Calculated properties

bare Rh(111) substrate, ordered monolayer of the alkyne C14H26 (R-C≡CH → RCC* + ½ H2, R = dodecyl), coverage 4.6 molecules nm⁻², 2 per surface cell by r2SCAN+rVV10 on rev-vdW-DF2 geometries (remark: not checked against measurements) → reaction energy per molecule (from the uncoated surface and the gas, negative if favourable) -3.19 eV, work function of the uncoated surface 5.25 eV
the reaction CH3CH(CH3)OH* → CH3CH(CH2)OH* + H* on Mo(110) precovered with 8.0 Cl per nm², 1.12 nm² cell by RPBE//rev-vdW-DF2 (remark: the layer rearranges into a higher form than its reference, and a lower one may exist; the barrier may be too high, as the path starts above the reactants' lowest state; the reactant is unbound in this method, so this means little) → activation barrier from the adsorbed reactant 2.08 eV
gaseous ScCl2(NiPr2), name: dichloro(diisopropylamido)scandium by G0W0@ωB97X-D3(BJ)//ωB97X-D3(BJ) (remark: not checked against measurements) → binding energy of occupied level 19 (counted from the highest, with levels of like energy grouped) 23.4 eV, binding energy of occupied level 20 (counted from the highest, with levels of like energy grouped) 23.5 eV, binding energy of occupied level 21 (counted from the highest, with levels of like energy grouped) 25.7 eV, binding energy of occupied level 22 (counted from the highest, with levels of like energy grouped) 27.8 eV, binding energy of occupied level 23 (counted from the highest, with levels of like energy grouped) 39.2 eV
one adsorbed S atom on an Pd(100) substrate by PBEsol → distance to the nearest Pd atom (at the easiest hop's saddle) 2.17 Å, height above the clean surface's outermost atom (at the easiest hop's saddle) 1.62 Å, Bader charge (at the easiest hop's saddle) -0.18 e, magnitude of its Hirshfeld spin moment (at the easiest hop's saddle) 0.00 μB
monoclinic hafnium(IV) oxide [P21/c], (N_i + Sn_Hf) complex, charge +2, spin 1/2, about C1 symmetry, nucleus: Hf with 7 O at 2.02 to 2.26 Å and 1 N at 2.94 Å, 2.94 Å from the atom with the most spin by r2SCAN on HSE06 geometries (remark: the isotropic part lacks core polarization) → isotropic ¹⁷⁷Hf hyperfine coupling a 24.3 MHz, axial ¹⁷⁷Hf hyperfine coupling b (A∥ = a + 2b) 1.47 MHz
an extra Ir atom in amorphous Nb2O5, charge -1, Fermi level at mid-gap, mean over cells' lowest sites by PBEsol on r2SCAN geometries (remark: not checked against measurements; a learned potential made the glass; the glass settled further in some cells) → solution energy (against bulk Ir) 3.79 eV, solution energy (against a free Ir atom) -4.58 eV
amorphous SiO2 with a surface OH density of 4.1 nm⁻², reaction O-H* + SiI4 → O-SiI3* + HI (first ligand exchange), 1.45 nm² supercell by HSE06-D3(BJ)//r2SCAN+rVV10 (remark: not checked against measurements; one patch of a glass that a learned potential made) → adsorption energy before reaction (negative if bound) -1.15 eV, reaction energy (from the separated reactants to the separated products) -0.61 eV, reaction energy (from the separated reactants to the separated products, at the best site found) -0.92 eV, reaction energy (from the separated reactants to the adsorbed products, before desorption) -0.95 eV, desorption energy of the gaseous product 0.35 eV
wurtzite GaN co-doped with Be (4.17% of cation sites) and Hf (4.17% of cation sites), σ = 0, single SQS configuration, Ga44Be2Hf2N48 by r2SCAN+rVV10 → effective coordination number of N 4.0, mean bond length of N 1.942 Å